Simulation summary

BEEF-vdW run on CoSn, (10-10) film, about 10 Å thick finished: work function = 4.45 eV
r2SCAN meta-GGA run on TiO2-II in Pbcn, Co substituting for Ti, 12.5% Co (remark: doubtful: the run may have ended in a false, metastable or unconverged electronic or spin state) finished: total magnetization of the cell = 5 μ_B, maximum local spin moment = 3.153 μ_B
HSE06 hybrid DFT run on In₃Al₃P₂Sb₄ in P1, triclinic finished: calculated largest spacing between adjacent energy levels near the Fermi level = 0.591 eV, calculated HOMO-LUMO energy gap ΔEHL = 0.591 eV
MACE-MPA-0 (machine-learned potential) run on Au₈Al(100) slab in C2/m, monoclinic, 13.2 Å film finished: E_surf = 0.84 J/m²
HSE06 hybrid DFT run on Lu2SiO5 in P21/c, Mn substituting for Si, 1 in 4 finished: unit cell dimension a = 9.098 angstrom, b-axis lattice constant = 6.688 angstrom, c-axis lattice parameter = 6.669 angstrom, mean distance between the dopant and its 4 nearest neighbours = 1.761 angstrom, change in average atomic volume = 1.811 %
HSE06 hybrid DFT run on Y₂Pt₄InAl(101̄0) slab in P3̄m1, trigonal, 3.8 Å film (remark: doubtful) finished: D(E) averaged from about 0.2 eV below to about 0.2 eV above EF = 0.492 states/eV per atom
HSE06 hybrid DFT run on CoCuAl₃(112̄0) slab in R3m, rhombohedral, 5.5 Å film finished: net magnetization = 0.37 Bohr magnetons per atom
SOGGA run on La₆Al₇ in R3̄m, rhombohedral finished: D(E) averaged from about 0.4 eV below to about 0.4 eV above EF = 0.730 states/eV per atom
DFT-LDA run on ScCuSSe in C2/m finished: calculated minimum direct energy gap = 0.840 eV
PBEsol+DMFT run on V₂CrCo in P4/mmm, tetragonal, neutral Cr vacancy defect, 32-atom cell finished: largest screened d-shell local moment in the paramagnetic phase = 0.505 μ_B, maximum equal-time d-shell moment = 1.926 μ_B
LAK run on Mg₂ScPd in Cmcm, orthorhombic, Ta substitutional on Sc, 1 in 6 (remark: doubtful: it includes the strain energy of another functional's geometry) finished: substitution energy = 2.20 eV
r2SCAN meta-GGA run on Ir2Pd3 in R-3m, (10-11) surface, 9.4 Å film finished: E_surf = 2.21 J/m²
HSE06 hybrid DFT run on IrCu₈ in I4/mmm, tetragonal finished: calculated energy gap = 0.00 eV
r2SCAN meta-GGA run on Fe₄Co₃Pd in I4/mmm, tetragonal (remark: doubtful: it relaxed to a cell whose proportions differ from the given one's by over 8%) finished: D(E) averaged from about 0.2 eV below to about 0.2 eV above EF = 0.776 states/eV per atom, spin polarisation in the vicinity of the Fermi level = -65.27 %, VRH shear modulus G = 72.59 GPa, Hill-averaged Young's modulus = 192.8 GPa, second-order elastic constant C11 = 304.1 GPa, second-order elastic constant C12 = 78.94 GPa
r2SCAN meta-GGA run on Au₂AgIn(100) slab in I4̄m2, tetragonal, 10.2 Å film (remark: doubtful) finished: D(E) averaged from about 0.2 eV below to about 0.2 eV above EF = 0.282 states/eV per atom
DFT (PBEsol) run on Ag₂ZrCl₆(112̄0) slab in R3̄, rhombohedral, 9.9 Å film finished: ⟨dNN⟩ = 2.383 angstrom, geometric slab thickness excluding atomic radii = 10.89 angstrom, shortest interatomic contact = 2.319 angstrom